Calculated properties

compound & case & functional & remark & result \\
\hline
Ru(0001), with a quarter layer of O in hcp hollows (2×2) & surface Ru atom (bonded to H and 9 Ru, and to C of the adsorbate; 1.2 Å below the adsorbate-free surface's top heavy atom) beside reacted AlMe3 (split into C2H6Al (on O and Ru) and CH3 (on Ru)), coverage 0.99 per nm² & PBEsol ΔSCF on r2SCAN+rVV10 geometries & its lab check passed, but had no case like this; other products may be lower & Ru 3d5/2 core-electron binding energy (CEBE) from E$_{F}$ on a scale anchored to one measured line 279.68 eV; ΔE$_{B}$(Ru 3d5/2) relative to the substrate line -0.31 eV \\
bare RuAl(110) & surface Ru atom (bonded to H, 6 Al and 4 Ru; level with the adsorbate-free surface's top heavy atom; one of 2 alike) beside reacted Pt(MeCp)Me3 (split into C8H12Pt (on Al and Ru), CH3 (on Al and Ru) and H (on Ru)), coverage 1.00 per nm² & PBEsol ΔSCF on r2SCAN+rVV10 geometries & its lab check passed, but had no case like this; its calibration, in a metal, may not carry over; other products may be lower & Ru 3d5/2 core-electron binding energy (CEBE) from E$_{F}$ on a scale anchored to one measured line 278.56 eV \\